Calculated properties

At the HSE06 level, an interstitial carbon atom next to tin on a lattice site in diamond cubic Si (Fd$\bar{3}$m, #227) (charge +1, spin 1/2, about Cs symmetry, nucleus: Si with 4 Si at 2.33 to 2.36 Å, 3.39 Å from the atom with the most spin, mean of 2 alike) (remark: sensitive to the k-mesh; the isotropic part lacks core polarization) shows a ²⁹Si HFC A$_{xx}$ (principal value of smallest magnitude) of -17.7 MHz, a median-magnitude eigenvalue of A(²⁹Si) of -18.2 MHz and a largest-magnitude principal component of A(²⁹Si) of -34.0 MHz.
According to HSE06, a silicon vacancy next to a phosphorus-for-silicon substitution in 4H-SiC (4H polytype, charge -1, spin 1, on the hexagonal site of Si and the quasi-cubic site of Si, about Cs symmetry, nucleus: Si with 4 C at 1.82 to 1.90 Å, 1.82 Å from the atom with the most spin, mean of 2 alike) (remark: the isotropic part lacks core polarization) has a ²⁹Si HFC A$_{xx}$ (principal value of smallest magnitude) of 14.0 MHz, a median-magnitude eigenvalue of A(²⁹Si) of 14.2 MHz and a largest-magnitude principal component of A(²⁹Si) of 14.5 MHz.
According to HSE06, C on N's site next to C on Si's site in beta-Si3N4 (P63/m) (charge +2, spin 1/2, on the N site with 3 Si at a mean 1.73 Å, about Cs symmetry, nucleus: Si with 3 N at 1.73 to 1.77 Å and 1 C at 1.95 Å, 1.95 Å from the atom with the most spin) (remark: the isotropic part lacks core polarization) has a ²⁹Si HFC A$_{xx}$ (principal value of smallest magnitude) of 45.6 MHz, a median-magnitude eigenvalue of A(²⁹Si) of 45.9 MHz and a largest-magnitude principal component of A(²⁹Si) of 53.0 MHz.